Within HSE06 on r2SCAN+rVV10 geometries, a single CuInP2S6-type layer of AgLaP2Se6 (uniform polarization reversal at fixed lattice) (remark: not checked against measurements; not at this method's own saddle) is found to have a polarization switching barrier of 137.93 meV per 10-atom cell.
a single CuInP2S6-type layer of CuGaP2S6 (uniform polarization reversal at fixed lattice) was studied in DFT (LDA) (remark: not checked against measurements), where its polarization switching barrier equals 165.51 meV per 10-atom cell.